α-cristobalite SiO2(101) surface with 4.9 single silanol groups per nm², Si atom (bonded to 2 Cl, and to O of the surface) of intact adsorbed SiCl2, θ = 0.61 nm⁻²
functional: PBEsol ΔSCF on r²SCAN+rVV10 geometries
remark: not checked against measurements; at best metastable, as a reacted form is lower
core-level Si 2p3/2 binding-energy shift (relative to Si bonded to 2 Cl in gaseous SiCl2): -1.43 eV